Calculated properties

α-cristobalite SiO2(101) with 4.9 single silanols per nm², band of the antisymmetric Si-O stretch of O bonded to two Si (one mode per cell) at the reacting site before the step O-SiMe3* + AlMe2(OiPr) → O-AlMe(OiPr)* + SiMe4 (earlier: SiMe3(NMe2) binds at O-H and loses NMe2 as HNMe2), 1.6 nm² cell
functional: PBEsol
average length of the bonds undergoing the stretching vibration: 1.637 Å

hydroxylated monoclinic HfO2(-111), with 2.3 terminal OH and 2.3 bridging OH per nm², reaction O-H* + MoF6 → O-MoF5* + HF (first ligand exchange), 1.31 nm² cell
functional: r2SCAN+rVV10
remark: a surface atom is also pulled from its site; other bonds change too
zero-point correction to ΔE_rxn, from the separated reactants to the separated products: -0.05 eV